Task: estimate the PBEsol+DMFT result for a neutral native silver interstitial in Cr2AgS4 (space group I4_1/amd) (28-atom supercell).
Answer: maximum long-time d-shell magnetic moment in the paramagnetic phase 3.058 μ_B and maximum equal-time d-shell moment 3.297 μ_B

Q: What does r2SCAN+D3(BJ) give for the (100) surface plane of CaAg2SiSe4 (space group I222) (thickness t = 10.6 Å)?
A: The CBM depth below vacuum is 4.25 eV.

Q: What does mBEEF give for a neutral nitrogen-site vacancy (site 3 of 6) in ordered YSc1.5Al0.5N3 (space group Pm) (24-atom host supercell, chemical potentials taken from the elemental phases) (remark: doubtful: it includes the strain energy of another functional's geometry)?
A: The ΔEf is 3.76 eV.

Task: estimate the GGA-PBEsol result for SrLaCuSe3 (space group P2_1/m).
Answer: average volume per atom 26.5 Å³/atom

Q: What does GGA-PBEsol give for Zr6IrSn2 (space group P-62m)?
A: The density of states within about 0.4 eV of the Fermi energy is 0.991 states/eV per atom.

Task: estimate the GGA-PBEsol result for Mg6ZnGa (space group I4/mmm) (remark: doubtful).
Answer: density of states within about 0.4 eV of the Fermi energy 0.374 states/eV per atom

Task: estimate the r²SCAN result for BaLaMn2S5 (space group P4/mmm) (remark: not the ground state).
Answer: unit-cell edge length a 4.771 Å and lattice parameter c 9.153 Å

Task: estimate the HSE06 result for neutral fluorine at an interstitial site in rocksalt InN (space group Fm-3m) (32-atom supercell).
Answer: calculated largest eigenvalue gap in the neighborhood of the Fermi level 0.487 eV and calculated E_gap (HOMO-LUMO) 0.000 eV
Experimentally, undoped InN (phase not stated) has a band gap of 0.7 eV (approximate, revised value).